First-principles data

[r²SCAN+rVV10] Si27C18O45H54 model of organosilicate glass (SiCOH) with a methyl-to-silicon ratio of 2:3, one triplet O2 molecule, most favorable site in one cell, center to nearest glass atom 3.13 Å before insertion, shortest contact after insertion 2.70 Å for O–H, no thermal motion (remark: the glass is a bond-switching model; the search can miss sites where the gas takes an electron or reacts): atoms-in-molecules (AIM) net molecular charge = -0.01 e, on-molecule spin as a fraction of the free-molecule spin (S/S_free) = 0.99, separation of the bonded atoms in the molecule = 1.224 Å, largest single-atom displacement of the glass network = 0.19 Å, deformation energy of the glass = 0.00 eV
[r²SCAN+rVV10] amorphous SiO2 of ordinary density, built by bond switching, one CO2 molecule, at one cell's lowest site, centred 3.04 Å from the nearest atom of the undisturbed glass, closest contact C to O 3.04 Å, at rest (remark: the glass is a bond-switching model): atoms-in-molecules (AIM) net molecular charge = -0.02 e, greatest distance between bonded atoms of the molecule = 1.171 Å, largest single-atom displacement of the glass network = 0.07 Å, deformation energy of the glass = 0.01 eV